Computed values

Crystal & Symmetry & Case & Theory & Calculated smallest direct gap [eV] & observed \\
\hline
InGaPSb & P3m1 & (11-20) surface, 4.2 Å film & PBEsol & 1.431 & - \\
hafnium(IV) silicate (110) & I4$_1$/amd, #141 & 4.6 Å slab & PBE0@PBE & 6.561 & - \\
HfSSe & P3m1, #156 & - & HSE06@PBE & 2.530 & - \\
B3 aluminium antimonide (110) & - & 6.5 Å slab & LAK & 0.900 & bulk AlSb (F-43m): smallest direct gap = 2.3 eV (300 K) \\